Relaxed structures from a DFT study of these cases:
- a Ga vacancy with added H near the interface of amorphous SiO2 on β-Ga2O3(-201)
- a Ga vacancy near the interface of amorphous SiO2 on β-Ga2O3(-201)

They can include metastable forms and reference structures, such as a clean host or a free molecule. Learned potentials proposed many of the starting structures, and made any amorphous part.

A periodic cell (Ga59HO156Si33, charge +2), relaxed in r2SCAN:
249
Lattice="10.5862 0 0 0.3246 10.5813 0 0 0 27.0751" pbc="T T T"
Ga 4.139 6.838 0.283
Ga 8.042 0.584 0.364
Ga 10.311 2.882 0.604
Ga 1.801 4.763 0.65
O 9.822 1.105 0.842
O 3.558 5.162 0.833
O 5.868 7.16 0.888
O 8.101 9.386 0.89
O 1.472 3.03 1.103
O 9.005 6.532 1.065
O 2.109 0.317 1.221
Ga 6.425 8.828 1.274
O 10.807 8.865 1.262
O 6.993 1.631 1.414
O 3.088 7.988 1.381
O 4.167 2.381 1.467
O 6.344 4.475 1.454
O 5.189 10.101 1.507
O 9.129 3.848 1.57
O 0.889 5.96 1.684
Ga 4.595 4.107 2.2
Ga 0.201 0.067 2.258
Ga 5.369 1.196 2.321
Ga 7.501 3.23 2.285
Ga 6.646 6.113 2.317
Ga 9.086 8.437 2.251
Ga 2.506 2.085 2.381
Ga 1.525 7.539 2.408
Ga 3.572 9.597 2.386
Ga 9.752 5.447 2.524
O 7.25 7.986 2.964
O 0.838 1.514 3.302
O 1.765 9.307 3.314
O 9.576 10.037 3.251
O 3.545 0.745 3.427
O 5.819 2.878 3.429
O 3.039 3.664 3.388
O 8.006 5.298 3.443
O 5.141 5.673 3.386
O 10.104 7.271 3.405
O 6.399 0.105 3.641
O 8.568 2.287 3.658
O 0.178 4.384 3.747
O 4.573 8.544 3.677
O 2.368 6.536 3.786
Ga 8.084 0.598 4.12
Ga 10.278 2.676 4.17
Ga 1.901 4.814 4.208
Ga 4.093 6.872 4.243
Ga 6.243 9.033 4.222
Ga 5.635 3.085 5.229
Ga 1.621 9.414 5.191
Ga 3.46 0.942 5.259
Ga 7.833 5.201 5.276
Ga 10.021 7.299 5.259
O 0.126 0.047 5.947
O 5.133 1.417 5.862
O 7.313 3.543 5.876
O 9.501 5.657 5.913
O 1.098 7.78 5.858
O 3.281 9.854 5.855
O 7.945 0.697 6.011
O 2.303 2.156 6.012
O 6.651 6.392 6.038
O 8.799 8.477 5.978
O 10.135 2.814 6.05
O 4.495 4.257 6.072
O 1.753 4.927 6.081
O 3.923 7.035 6.102
O 6.077 9.147 6.06
Ga 9.487 10.03 6.942
Ga 6.162 0.338 7.025
Ga 0.764 1.562 7.016
Ga 8.369 2.446 7.034
Ga 2.937 3.671 7.066
Ga 10.561 4.547 7.081
Ga 5.105 5.787 7.086
Ga 2.157 6.671 7.071
Ga 7.282 7.887 7.06
Ga 4.306 8.8 7.093
O 9.562 1.203 8.035
O 7.692 9.651 7.996
O 1.171 3.31 8.092
O 3.359 5.433 8.139
O 0.606 6.083 8.091
O 5.524 7.558 8.107
O 2.771 8.203 8.123
O 6.846 1.807 8.167
O 8.992 3.943 8.159
O 10.474 8.991 8.206
O 4.97 10.336 8.153
O 1.763 0.505 8.273
O 3.95 2.596 8.313
O 6.132 4.731 8.331
O 8.27 6.854 8.418
Ga 5.642 3.035 8.827
Ga 10.034 7.298 8.788
Ga 1.579 9.409 8.816
Ga 3.431 0.934 8.925
Ga 7.822 5.13 8.929
Ga 7.514 9.873 9.77
Ga 9.414 1.371 9.855
Ga 1.049 3.443 9.945
Ga 5.291 7.73 9.93
Ga 3.22 5.562 9.989
H 7.701 7.519 10.366
O 9.171 10.284 10.428
O 0.468 1.812 10.542
O 7.018 8.195 10.511
O 2.72 3.887 10.559
O 4.924 6.048 10.576
O 10.055 7.486 10.596
O 5.581 3.122 10.701
O 10.464 4.66 10.708
O 1.438 9.528 10.656
O 3.224 1.124 10.761
O 7.559 5.075 10.806
O 2.149 6.795 10.82
O 4.271 8.943 10.778
O 6.207 0.162 11.063
O 8.375 2.362 11.124
Ga 10.31 9.153 11.503
Ga 5.848 4.786 11.619
Ga 0.5 6.241 11.654
Ga 1.499 0.697 11.845
Ga 8.952 4.256 11.773
Ga 2.719 8.381 11.781
Ga 6.479 1.952 11.926
Ga 3.567 2.806 11.945
Ga 4.594 10.491 12.026
O 10.389 0.175 12.574
O 8.651 8.625 12.562
O 4.809 1.612 12.749
O 4.311 4.45 12.73
O 9.339 5.931 12.706
Ga 7.335 9.866 12.663
O 2.929 10.02 12.739
Ga 9.213 1.503 12.765
O 0.782 7.977 12.797
O 1.955 2.331 12.872
O 1.508 5.181 12.953
O 6.84 3.667 13.127
O 3.77 7.285 13.063
O 7.548 0.93 13.216
O 9.711 3.199 13.2
O 5.713 9.448 13.309
Si 8.541 7.169 13.393
Ga 3.172 5.65 13.54
O 6.964 6.832 13.512
Ga 0.868 3.587 13.677
Ga 5.371 7.755 13.864
Si 0.444 8.043 14.414
Si 6.651 3.566 14.734
O 9.466 7.609 14.679
O 0.873 9.493 14.933
O 1.35 6.918 15.104
O 7.699 4.942 15.264
O 5.244 3.896 15.41
O 0.63 4.204 15.377
O 7.405 2.374 15.469
O 4.929 7.196 15.508
O 9.171 0.367 15.644
O 3.02 5.258 15.583
Si 1.339 5.525 15.916
Si 0.403 10.456 16.135
O 1.041 1.154 16.399
Si 8.002 1.186 16.417
O 2.999 2.909 16.429
Si 3.989 4.161 16.403
O 7.323 5.455 16.351
O 3.92 9.378 16.835
Si 4.853 8.034 16.858
O 6.777 0.319 16.988
O 6.392 8.44 17.213
Si 2.027 2.019 17.368
O 0.83 5.851 17.389
O 0.399 9.497 17.425
O 8.813 1.82 17.647
O 4.418 4.631 17.884
O 4.184 7.172 18.064
Si 6.712 9.755 18.094
O 3.086 1.105 18.151
O 8.016 4.202 18.233
Si 3.782 10.138 18.284
O 1.233 2.912 18.45
Si 10.703 6.268 18.792
O 9.083 6.471 18.772
Si 8.36 2.745 18.871
Si 4.796 5.912 18.858
O 6.395 6.146 18.9
Si 0.938 9.203 18.927
O 5.307 10.075 18.886
O 2.514 9.518 19.091
O 7.962 9.5 19.082
Si 7.84 5.521 19.186
O 0.76 7.645 19.283
O 7.008 2.182 19.56
Si 0.526 3.452 19.813
O 0.459 5.064 19.793
O 10.516 10.095 19.841
O 9.613 2.838 19.874
Si 8.983 9.788 20.315
O 4.205 5.835 20.351
O 7.864 4.98 20.699
O 8.083 0.457 21.134
Si 6.904 1.543 21.067
O 1.267 3.079 21.169
O 5.457 0.864 21.277
O 9.093 8.535 21.331
O 3.285 10.275 21.712
Si 4.34 5.577 21.969
Si 4.092 0.826 22.145
O 3.49 2.306 22.103
O 7.282 2.723 22.095
Si 7.253 4.338 22.068
O 5.69 4.714 22.189
Si 2.295 3.339 22.384
O 2.984 4.798 22.403
O 0.881 8.768 22.547
Si 9.825 8.628 22.783
Si 2.149 9.77 22.82
O 4.496 6.891 22.905
O 8.235 4.886 23.215
O 1.165 0.576 23.301
O 9.277 9.984 23.503
O 9.325 7.315 23.591
O 4.498 0.561 23.689
O 1.489 3.08 23.788
O 3.058 9.197 24.024
Si 8.255 6.208 24.145
O 6.724 6.654 24.243
Si 0.914 1.7 24.41
Si 5.218 7.207 24.355
O 5.537 8.79 24.604
Si 4.402 9.911 24.627
O 9.918 1.601 24.755
Si 9.001 0.232 24.885
O 8.69 5.789 25.631
O 4.283 6.705 25.563
O 7.679 0.694 25.66
O 1.652 1.385 25.834
O 9.965 9.705 25.911
O 4.104 10.464 26.124
O 0.239 7.21 26.293
O 1.844 9.326 26.343
Si 2.277 0.135 26.66
O 0.147 4.624 26.693
Si 0.397 8.758 26.678
Si 9.795 6.025 26.753

A periodic cell (Ga59HO156Si33, charge +1, net moment 1 μB), relaxed in r2SCAN:
249
Lattice="10.5862 0 0 0.3246 10.5813 0 0 0 27.0751" pbc="T T T"
Ga 4.144 6.863 0.277
Ga 8.047 0.603 0.366
Ga 10.314 2.898 0.62
Ga 1.806 4.777 0.65
O 9.831 1.118 0.834
O 3.563 5.183 0.803
O 5.873 7.186 0.877
O 8.104 9.402 0.881
O 1.482 3.039 1.086
O 9.005 6.545 1.062
O 2.113 0.309 1.217
Ga 6.428 8.851 1.285
O 10.81 8.872 1.26
O 6.999 1.654 1.406
O 4.167 2.396 1.447
O 6.349 4.498 1.433
O 3.094 8.004 1.384
O 5.19 10.122 1.509
O 9.131 3.873 1.567
O 0.895 5.978 1.68
Ga 4.608 4.111 2.174
Ga 0.213 0.085 2.258
Ga 5.364 1.229 2.31
Ga 7.495 3.26 2.281
Ga 6.642 6.124 2.305
Ga 9.089 8.458 2.252
Ga 2.526 2.113 2.374
Ga 1.534 7.552 2.415
Ga 3.578 9.615 2.399
Ga 9.754 5.469 2.528
O 7.254 8.007 2.957
O 9.579 10.062 3.237
O 0.843 1.542 3.289
O 1.766 9.325 3.314
O 3.538 0.76 3.427
O 5.833 2.897 3.424
O 3.041 3.696 3.377
O 8.008 5.326 3.44
O 5.141 5.693 3.377
O 10.111 7.292 3.399
O 6.404 0.123 3.624
O 8.581 2.312 3.641
O 0.188 4.404 3.74
O 4.581 8.557 3.673
O 2.378 6.559 3.792
Ga 8.085 0.628 4.103
Ga 10.284 2.699 4.171
Ga 1.909 4.835 4.213
Ga 6.249 9.055 4.218
Ga 4.107 6.885 4.258
Ga 5.633 3.125 5.216
Ga 1.627 9.439 5.195
Ga 3.452 0.967 5.258
Ga 7.83 5.235 5.275
Ga 10.021 7.325 5.255
O 5.128 1.453 5.838
O 0.125 0.078 5.936
O 7.313 3.576 5.865
O 9.505 5.68 5.896
O 1.097 7.806 5.851
O 8.793 8.507 5.944
O 3.286 9.876 5.853
O 7.95 0.736 5.986
O 2.296 2.19 6.001
O 6.642 6.423 6.031
O 6.072 9.172 6.049
O 10.132 2.849 6.051
O 4.499 4.296 6.07
O 1.752 4.962 6.085
O 3.933 7.066 6.114
Ga 9.48 10.06 6.921
Ga 6.162 0.373 6.985
Ga 0.756 1.597 7.013
Ga 8.366 2.49 7.035
Ga 2.937 3.704 7.058
Ga 10.549 4.59 7.099
Ga 5.111 5.824 7.107
Ga 2.148 6.703 7.078
Ga 7.28 7.915 7.055
Ga 4.312 8.822 7.115
O 7.705 9.69 7.936
O 9.557 1.236 8.03
O 6.843 1.842 8.128
O 1.171 3.346 8.089
O 3.367 5.466 8.135
O 0.589 6.129 8.093
O 5.55 7.605 8.146
O 2.753 8.237 8.105
O 4.972 10.379 8.12
O 1.761 0.532 8.248
O 8.977 3.995 8.162
O 10.455 9.024 8.2
O 3.95 2.628 8.295
O 6.136 4.762 8.345
O 8.27 6.887 8.385
Ga 5.646 3.055 8.817
Ga 10.004 7.339 8.813
Ga 1.565 9.441 8.796
Ga 3.431 0.963 8.899
Ga 7.816 5.195 8.965
Ga 7.468 9.9 9.692
Ga 9.404 1.385 9.855
Ga 1.067 3.461 9.944
Ga 3.271 5.612 9.981
Ga 5.432 7.808 10.012
O 9.126 10.306 10.431
O 0.47 1.829 10.52
O 2.735 3.938 10.556
O 4.966 6.105 10.592
O 10.118 7.502 10.613
O 1.42 9.562 10.633
O 3.181 1.171 10.723
O 5.553 3.139 10.684
O 10.474 4.663 10.723
O 7.025 8.411 10.687
O 4.224 8.977 10.715
O 7.564 5.064 10.838
O 2.169 6.808 10.803
O 6.1 0.326 10.876
O 8.382 2.387 11.106
Ga 10.305 9.179 11.49
Ga 5.841 4.772 11.576
Ga 0.535 6.241 11.632
Ga 2.701 8.42 11.722
Ga 1.483 0.732 11.839
Ga 8.957 4.226 11.772
Ga 6.446 1.935 11.925
Ga 3.558 2.842 11.935
Ga 4.571 10.544 11.919
Ga 7.29 9.709 12.281
O 10.392 0.189 12.567
O 8.754 8.652 12.646
O 4.759 1.631 12.732
O 4.332 4.485 12.734
O 9.35 5.925 12.733
O 2.932 10.048 12.707
Ga 9.145 1.463 12.756
O 0.852 7.983 12.801
O 1.943 2.364 12.858
O 1.512 5.192 12.953
O 3.738 7.312 13.038
O 7.503 0.767 13.054
O 6.819 3.58 13.13
O 9.689 3.161 13.206
O 5.723 9.502 13.186
Si 8.724 7.229 13.433
Ga 3.177 5.663 13.539
Ga 0.839 3.598 13.666
O 7.077 6.992 13.729
Ga 5.204 7.97 13.885
H 7.029 6.228 14.353
Si 0.593 8.045 14.422
O 9.633 7.577 14.736
Si 6.641 3.462 14.751
O 0.973 9.503 14.953
O 1.514 6.925 15.116
O 7.468 4.907 15.199
O 7.42 2.235 15.417
O 5.186 3.639 15.41
O 0.628 4.244 15.359
O 4.914 7.227 15.466
O 3.067 5.181 15.591
O 9.146 0.229 15.676
Si 1.399 5.518 15.918
Si 0.388 10.38 16.17
O 7.018 5.45 16.349
Si 7.976 1.083 16.415
O 2.91 2.84 16.449
Si 3.976 4.025 16.4
O 0.971 1.097 16.496
Si 4.84 7.967 16.879
O 3.905 9.309 16.876
O 6.734 0.238 17.001
O 6.368 8.36 17.268
Si 1.988 1.953 17.426
O 0.873 5.853 17.387
O 0.397 9.37 17.425
O 8.779 1.705 17.66
O 4.406 4.496 17.887
O 4.166 7.037 18.02
Si 6.688 9.691 18.124
O 3.068 1.039 18.185
O 8.06 4.106 18.235
Si 3.763 10.073 18.322
O 1.233 2.851 18.523
O 9.055 6.422 18.704
Si 4.787 5.791 18.836
Si 10.673 6.218 18.767
Si 8.353 2.659 18.874
O 6.38 6.028 18.896
Si 0.917 9.123 18.941
O 5.285 10.007 18.927
Si 7.847 5.431 19.148
O 2.494 9.437 19.116
O 7.941 9.452 19.108
O 0.72 7.577 19.331
O 6.987 2.126 19.57
Si 0.476 3.397 19.849
O 0.376 5.002 19.766
O 10.502 10.047 19.83
O 9.596 2.717 19.899
O 4.187 5.762 20.332
Si 8.973 9.751 20.326
O 7.895 4.953 20.688
O 8.084 0.422 21.148
Si 6.906 1.511 21.082
O 1.203 3.101 21.231
O 5.466 0.823 21.316
O 9.086 8.505 21.348
O 3.285 10.248 21.703
O 3.469 2.291 22.021
Si 4.352 5.544 21.953
Si 4.075 0.816 22.138
O 7.291 2.7 22.098
Si 7.274 4.318 22.051
O 5.707 4.693 22.17
Si 2.296 3.326 22.391
O 3.001 4.775 22.421
O 0.878 8.75 22.541
Si 9.825 8.61 22.794
Si 2.146 9.752 22.812
O 4.508 6.87 22.874
O 8.238 4.87 23.213
O 1.168 0.565 23.28
O 9.285 9.97 23.511
O 9.334 7.296 23.603
O 4.42 0.601 23.705
O 1.54 3.053 23.816
O 3.049 9.179 24.018
Si 8.256 6.19 24.147
O 6.729 6.65 24.23
Si 5.227 7.219 24.32
Si 0.939 1.673 24.413
O 5.552 8.812 24.498
Si 4.393 9.903 24.611
O 9.941 1.592 24.749
Si 9.015 0.23 24.888
O 4.297 6.764 25.548
O 8.681 5.775 25.635
O 7.693 0.703 25.654
O 1.685 1.341 25.823
O 9.98 9.711 25.914
O 4.121 10.4 26.13
O 0.225 7.212 26.282
O 1.853 9.297 26.342
Si 2.297 0.099 26.667
O 0.15 4.633 26.691
Si 0.399 8.753 26.683
Si 9.789 6.025 26.756

A periodic cell (Ga59HO156Si33, charge +1, net moment 1 μB), relaxed in r2SCAN:
249
Lattice="10.5862 0 0 0.3246 10.5813 0 0 0 27.0751" pbc="T T T"
Ga 4.14 6.841 0.285
Ga 8.042 0.585 0.368
Ga 10.309 2.883 0.616
Ga 1.802 4.762 0.658
O 9.825 1.103 0.842
O 3.557 5.165 0.825
O 5.867 7.165 0.891
O 8.099 9.386 0.892
O 1.472 3.028 1.101
O 9.005 6.528 1.062
O 2.106 0.311 1.221
Ga 6.424 8.83 1.29
O 10.806 8.864 1.266
O 6.997 1.63 1.418
O 6.345 4.474 1.447
O 3.086 7.991 1.385
O 4.164 2.376 1.456
O 5.188 10.102 1.516
O 9.128 3.849 1.577
O 0.889 5.961 1.688
Ga 4.603 4.089 2.186
Ga 0.204 0.07 2.263
Ga 5.361 1.208 2.318
Ga 7.492 3.236 2.29
Ga 6.638 6.102 2.316
Ga 9.084 8.442 2.259
Ga 2.521 2.092 2.379
Ga 1.527 7.538 2.415
Ga 3.572 9.6 2.398
Ga 9.749 5.449 2.528
O 7.25 7.987 2.968
O 0.841 1.52 3.301
O 1.762 9.307 3.32
O 9.575 10.042 3.253
O 3.537 0.74 3.436
O 5.829 2.871 3.439
O 3.037 3.671 3.387
O 8.006 5.303 3.448
O 5.137 5.671 3.388
O 10.101 7.274 3.408
O 6.399 0.103 3.641
O 8.573 2.288 3.659
O 4.574 8.541 3.682
O 0.179 4.386 3.751
O 2.368 6.538 3.793
Ga 8.079 0.604 4.123
Ga 10.281 2.678 4.175
Ga 1.904 4.813 4.215
Ga 6.242 9.034 4.228
Ga 4.097 6.866 4.251
Ga 5.633 3.087 5.232
Ga 1.618 9.415 5.199
Ga 3.456 0.942 5.266
Ga 7.829 5.202 5.281
Ga 10.017 7.301 5.264
O 5.131 1.417 5.865
O 7.313 3.543 5.88
O 9.5 5.657 5.913
O 1.095 7.779 5.86
O 3.28 9.852 5.859
O 0.122 0.051 5.95
O 7.942 0.702 6.015
O 2.302 2.157 6.021
O 6.647 6.393 6.041
O 8.793 8.48 5.978
O 10.134 2.816 6.055
O 4.492 4.259 6.075
O 1.752 4.928 6.088
O 3.922 7.033 6.109
O 6.074 9.146 6.066
Ga 9.481 10.035 6.949
Ga 6.157 0.342 7.031
Ga 0.76 1.565 7.026
Ga 8.364 2.451 7.046
Ga 2.938 3.672 7.078
Ga 10.559 4.549 7.087
Ga 5.104 5.784 7.097
Ga 2.155 6.67 7.079
Ga 7.278 7.888 7.068
Ga 4.303 8.799 7.101
O 9.558 1.208 8.043
O 7.688 9.656 7.999
O 1.17 3.313 8.099
O 3.359 5.433 8.148
O 0.601 6.086 8.091
O 5.522 7.556 8.115
O 2.764 8.206 8.122
O 6.841 1.809 8.175
O 8.989 3.948 8.161
O 10.472 8.989 8.201
O 4.966 10.338 8.152
O 1.764 0.501 8.27
O 3.956 2.596 8.319
O 6.135 4.725 8.333
O 8.269 6.852 8.411
Ga 10.029 7.3 8.793
Ga 1.573 9.409 8.821
Ga 3.429 0.935 8.929
Ga 5.643 3.037 8.861
Ga 7.82 5.132 8.944
Ga 7.506 9.894 9.772
Ga 9.41 1.375 9.871
Ga 5.296 7.721 9.945
Ga 1.045 3.445 9.957
Ga 3.227 5.559 10.006
H 7.714 7.538 10.415
O 9.172 10.282 10.422
O 0.476 1.805 10.533
O 7.019 8.211 10.512
O 2.722 3.884 10.561
O 4.935 6.039 10.584
O 10.044 7.484 10.597
O 5.582 3.131 10.728
O 10.455 4.654 10.718
O 1.427 9.523 10.656
O 3.22 1.122 10.758
O 7.56 5.077 10.811
O 2.135 6.792 10.805
O 4.263 8.942 10.763
O 6.201 0.179 11.062
O 8.38 2.362 11.138
Ga 10.3 9.15 11.514
Ga 5.864 4.794 11.67
Ga 0.49 6.238 11.661
Ga 1.496 0.699 11.846
Ga 8.939 4.25 11.798
Ga 2.712 8.376 11.774
Ga 6.47 1.974 11.989
Ga 3.569 2.815 11.956
Ga 4.59 10.495 12.019
O 10.388 0.176 12.574
O 8.655 8.626 12.564
O 4.303 4.455 12.74
O 9.33 5.934 12.703
Ga 7.326 9.856 12.65
O 2.923 10.016 12.731
Ga 9.207 1.498 12.789
O 4.788 1.609 12.757
O 0.777 7.969 12.797
O 1.953 2.329 12.868
O 1.507 5.177 12.951
O 3.76 7.278 13.028
O 6.854 3.663 13.137
O 7.546 0.911 13.22
O 9.718 3.191 13.211
O 5.698 9.465 13.296
O 6.927 6.868 13.429
Si 8.516 7.16 13.398
Ga 3.168 5.656 13.557
Ga 0.871 3.583 13.683
Ga 5.352 7.77 13.847
Si 0.431 8.028 14.415
O 9.452 7.607 14.675
Si 6.758 3.658 14.792
O 0.874 9.473 14.938
O 1.338 6.894 15.095
O 7.779 4.954 15.204
O 5.293 3.912 15.419
O 0.662 4.175 15.391
O 7.415 2.355 15.456
O 4.835 7.27 15.477
O 9.18 0.362 15.637
O 3.035 5.245 15.577
Si 1.355 5.507 15.919
Si 0.411 10.456 16.129
O 7.278 5.752 16.155
O 1.058 1.152 16.381
Si 8.006 1.188 16.408
O 3.04 2.89 16.424
Si 4.028 4.151 16.388
Si 4.817 8.057 16.849
O 3.884 9.404 16.862
O 6.782 0.313 16.988
O 6.355 8.456 17.209
Si 2.034 2.028 17.354
O 0.861 5.843 17.394
O 0.415 9.508 17.428
O 8.825 1.775 17.659
O 4.405 4.625 17.885
O 4.171 7.172 18.053
Si 6.698 9.762 18.092
O 3.052 1.114 18.192
O 8.004 4.151 18.215
Si 3.766 10.151 18.313
O 1.226 2.934 18.419
O 9.078 6.439 18.731
Si 4.798 5.913 18.836
Si 10.695 6.255 18.777
Si 8.366 2.724 18.866
O 6.395 6.136 18.875
Si 0.933 9.197 18.931
O 5.299 10.094 18.897
Si 7.833 5.479 19.131
O 2.507 9.51 19.126
O 7.94 9.492 19.093
O 0.738 7.639 19.276
O 7.018 2.148 19.564
Si 0.522 3.448 19.794
O 0.448 5.06 19.792
O 10.505 10.083 19.844
O 9.621 2.813 19.874
O 4.215 5.843 20.339
Si 8.972 9.777 20.316
O 7.859 4.983 20.669
Si 6.917 1.534 21.073
O 1.281 3.075 21.145
O 8.088 0.441 21.156
O 5.474 0.849 21.305
O 9.089 8.525 21.336
O 3.298 10.266 21.718
Si 7.263 4.343 22.037
Si 4.35 5.574 21.951
O 3.498 2.301 22.087
O 7.292 2.725 22.089
Si 4.099 0.823 22.152
O 5.697 4.711 22.179
Si 2.302 3.334 22.363
O 2.993 4.793 22.387
O 0.885 8.761 22.541
Si 9.828 8.625 22.781
Si 2.154 9.762 22.816
O 4.5 6.882 22.899
O 8.239 4.893 23.192
O 1.168 0.569 23.291
O 9.291 9.981 23.509
O 9.331 7.315 23.597
O 4.475 0.573 23.707
O 1.499 3.072 23.77
O 3.055 9.189 24.026
Si 8.259 6.203 24.137
O 6.729 6.649 24.246
Si 5.223 7.206 24.346
Si 0.93 1.693 24.403
O 5.543 8.793 24.572
Si 4.399 9.903 24.627
O 9.936 1.595 24.761
Si 9.012 0.23 24.89
O 8.697 5.778 25.621
O 4.29 6.722 25.562
O 7.689 0.701 25.66
O 1.681 1.376 25.82
O 9.96 9.7 25.92
O 4.11 10.43 26.135
O 0.238 7.208 26.295
O 1.839 9.324 26.342
Si 2.285 0.126 26.664
O 0.148 4.623 26.697
Si 0.394 8.755 26.684
Si 9.794 6.021 26.753
